monoclinic W2Nb2STe7 (Cm) by DFT-r2SCAN (remark: doubtful) → DOS near EF (about ±0.4 eV) 0.474 states/eV per atom
monoclinic TaSi5C6 (Pm) by DFT-r2SCAN → DOS near EF (about ±0.4 eV) 0.196 states/eV per atom
rhombohedral CuPb4Se4S4 (R3m) by RPBE → DOS near EF (about ±0.4 eV) 0.610 states/eV per atom
monoclinic CrPdOSe (Pm), uniaxial strain ε = -0.8% along [001] by DFT (LDA) → DOS near EF (about ±0.4 eV) 0.647 states/eV per atom, largest local magnetic moment (spin contribution) 1.722 Bohr magnetons, elastic strain energy 0.626 meV atom⁻¹, uniaxial stress σ (positive in tension) -1.757 GPa
tetragonal Li2AgBi (P4/mmm), P4/mmm chemical order, 67% hetero-pairs by DFT (LDA) (remark: doubtful) → DOS near EF (about ±0.4 eV) 0.296 states/eV per atom, relative energy vs. Fm-3m ordering 35.62 meV atom⁻¹
orthorhombic Cu2FeSnSe4 (CFTSe) (Fmm2), under biaxial strain of -2.4% in the (100) plane, other dimensions fixed by DFT-PBEsol → DOS near EF (about ±0.4 eV) 0.402 states/eV per atom, largest local magnetic moment (spin contribution) 2.966 Bohr magnetons
SbVSe4 (P-6m2), spins ferromagnetic by DFT (LDA) → DOS near EF (about ±0.4 eV) 0.620 states/eV per atom, spin polarisation in the vicinity of the Fermi level -12.22 %, largest local magnetic moment (spin contribution) 0.585 Bohr magnetons
cubic Ba4Bi3 (I-43d), under biaxial strain of -0.75% in the (111) plane by PW91 (remark: doubtful) → DOS near EF (about ±0.4 eV) 0.606 states/eV per atom